Task: estimate the r2SCAN+rVV10 result for Ba2 S4 Sn1 (P21/m).
Answer: b-axis electron effective mass 0.43 mₑ, electron effective mass in a direction tilted 18 degrees from the c axis 0.63 mₑ and conduction-band effective mass 18° off the bc-plane normal 0.97 mₑ

Q: What does r2SCAN+U+rVV10 give for Co1 Mo1 O6 Se1 (P21212)?
A: The effective mass of electrons along the crystallographic a axis is 1.4 mₑ, the b-axis electron effective mass is 2.6 mₑ and the electron mass parallel to the c-axis is 26 mₑ.